Calculated properties

the reaction Ru(dmbd)(CO)3* + O* → Ru(CH3C(CH)C(CH2)CH3)(CO)3* + OH* on Ru(0001), dmbd: 2,3-dimethylbutadiene
functional: harmonic transition-state theory on r²SCAN+rVV10//rev-vdW-DF2
remark: the same calculation in rev-vdW-DF2 missed its lab check on barriers; a ligand is bound by another atom than usual
lg(k<sub>f</sub>/s⁻¹) at 200 °C, site-normalised, unit coverages: -7.4
lg(k<sub>f</sub>/s⁻¹) at 300 °C, site-normalised, unit coverages: -3.7
lg(k<sub>f</sub>/s⁻¹) at 400 °C, site-normalised, unit coverages: -1.1

the reaction CH3OH* → CH3O* + H* on Mo(110) precovered with 2.3 (Cp) per nm², 1.75 nm² cell
functional: harmonic transition-state theory on r²SCAN+rVV10//rev-vdW-DF2
remark: the same calculation in rev-vdW-DF2 missed its lab check on clean surfaces' barriers; the barrier may be too high, as the path starts above the reactants' lowest state
log10 k<sub>fwd</sub> (s⁻¹) at 200 °C: 10.4
log10 k<sub>fwd</sub> (s⁻¹) at 300 °C: 10.9
log10 k<sub>fwd</sub> (s⁻¹) at 400 °C: 11.2
log10 k<sub>b</sub> (s⁻¹ per site, unit coverages) at 300 °C: -4.4